formula; case; theory; remark; result
HfO₂(1̄11) in its monoclinic phase, terminated by 2.3 terminal and 2.3 bridging OH per square nanometre, with HCl then added at 6.1 per square nanometre; recoil ejection of HCl from the surface, centre-of-mass kick of 0.3374 eV on HCl away from the surface along its normal, no covalent bonding to the surface, Cl uppermost, 1.31 nm² cell, 0 K, single run; r²SCAN molecular dynamics; -; "normal component of the HCl kinetic energy after 40.3 fs 0.27 eV; normal component of the HCl kinetic energy after 85.3 fs 0.18 eV; normal component of the HCl kinetic energy after 142.3 fs 0.12 eV"
HCl-modified (7.2 nm⁻²) reconstructed a-Al₂O₃ surface with OH; recoil ejection of HCl from the surface, centre-of-mass kick of 0.3336 eV on HCl away from the surface along its normal, no covalent bonding to the surface, Cl uppermost, 1.11 nm² cell, 0 K, single run; r²SCAN molecular dynamics; "may be off, as the trajectory didn't conserve energy well; a learned potential made the glass"; "normal component of the HCl kinetic energy after 40.3 fs 0.28 eV; normal component of the HCl kinetic energy after 83.8 fs 0.21 eV; normal component of the HCl kinetic energy after 134.8 fs 0.16 eV; normal component of the HCl kinetic energy after 191.8 fs 0.13 eV; normal component of the HCl kinetic energy after 254.8 fs 0.11 eV"